First-principles data

- wurtzite gallium nitride (P6<sub>3</sub>mc), defect pair of a Be-on-Ga substitution and a Ca-on-Ga substitution, spin magnetic moments of 1 and 0 μB in charge states +1 and 0, respectively: DFT-HSE06 configuration-coordinate difference ΔQ between the q = +1 and q = 0 equilibrium geometries 1.97 amu^½ Å, maximum ionic displacement between the +1 and 0 charge states 0.16 Å
- the reaction CoCl2* → CoCl* + Cl* on Co/Si-terminated CoSi(100) precovered with 8.5 Cl per nm², 1.17 nm² cell: harmonic transition-state theory on RPBE//rev-vdW-DF2 (remark: the surface itself rearranges; the layer rearranges into a higher form than its reference, and a lower one may exist; an adsorbed state may be short-lived; the barrier may be too high, as the path starts above the reactants' lowest state; the products may have a lower form, or attract; only an estimate, as no saddle converged) log₁₀(k_−1/s⁻¹), reverse step, per site with θ = 1 for each reacting adsorbate, T = 300 °C 5.7
- Sn_3 cluster adsorbed on a freestanding MoS<sub>2</sub> monolayer with a top-side S vacancy concentration of 1/16, no chemical reaction with the support: rev-vdW-DF2 (remark: the same calculation in r2SCAN+rVV10 missed its lab check; the flat form isn't level) energy difference between heaped or upright and flat-lying structures (former minus latter) 0.36 eV
- clean Si<sub>0.75</sub>Ge<sub>0.25</sub>(001)-2×1 slab, band of the rock of PH2 bonded to Si (one mode per cell) at the reacting site after the step PH3(g) → PH2* + H* (at the two atoms of one dimer (bare Si and bare Si)), cell area 2.4 nm²: DFT-PBEsol (remark: not checked against measurements; the product may have lower forms) out-of-plane IR intensity per cell 2.3 km/mol
- the first transition state in the aqueous cleavage of the B-O bond of B(OH)2-OSi(OH)3 (a cluster model of borosilicate glass) by HF, 4 further explicit waters, etchant at 1 mol/L, associative path; at this point: B-F forms: ωB97M-V/SMD//B3LYP-D4 B–O(leaving group) Wiberg bond index 0.88, charge of the central B in Knizia's intrinsic atomic orbital scheme 0.93 e, IAO partial charge of the leaving oxygen atom -0.89 e, B-F WBO (bond being formed) 0.27
- free-standing α-Al<sub>2</sub>O<sub>3</sub>(0001) slab (corundum, R-3c) with 7 cation layers, bare (2×2) cell, 1 Sc_Al per 78 Å², dopants in the outermost cation layer, indexed on a 4.8 × 4.8 × 13.0 Å cell: one-shot HSE06 on r²SCAN+rVV10 orbitals and geometries (remark: not checked against measurements; the k-mesh can miss a band edge) dopant-side surface ionization potential 6.51 eV, IE (face away from the dopants) 7.45 eV, dopant-side electron affinity 1.15 eV, EA (far face) 2.08 eV, calculated E<sub>g</sub> (counting any surface states) 5.4 eV
- a-In-Sn-Zn-O (In:Sn:Zn = 4:1:1) containing an H_i defect, sample mean, E<sub>F</sub> at the conduction-band edge, referenced to ½H<sub>2</sub>: HISS (remark: a learned potential made the glass; the activation energy is too high, to judge by measurements on In-Ga-Zn oxides) combined formation (lowest) and long-range migration energy, E<sub>f</sub> + E<sub>b</sub>, in the +1 charge state 0.13 eV
- reaction Ru(acac)2(CO)2* + O* → Ru(CH3C(O)CHC(CH2)O)(acac)(CO)2* + OH* on Ru(10-11), acac: acetylacetonate: r²SCAN+rVV10//rev-vdW-DF2 (remark: this method puts whole depositions too far uphill) ΔE<sub>rxn</sub> (species adsorbed separately) -0.32 eV